First-principles data

DFT (r2SCAN) predicts that Mg5Zn (space group Pmma) has a ΔH_f of -0.01 eV atom⁻¹.